Calculated properties

transition-state theory on rev-vdW-DF2//r²SCAN+rVV10 (no better than guessing on published processes) predicts that the initial uptake of (1,3-cyclohexadiene)(p-cymene)ruthenium after the inhibitor (dimethylamino)trimethylsilane (100 Pa; a full layer wherever it stays) on pristine Ru(0001) against a methylated amorphous SiO₂ model of SiOCH bearing 2.8 Si-CH₃ and 1.4 OH groups per nm² (p_precursor = 10 Pa) (remark: this method missed its lab check on sticking probabilities; first steps on ideal surfaces, not a film's selectivity; one patch of a glass that a learned potential made; the slab may have a lower form; this approach missed its lab check on selectivity; uptake on Ru(0001) is rough; uptake on SiOCH is rough) has an orders of magnitude by which uptake on Ru(0001) is faster than on SiOCH at 150 °C of 1.6.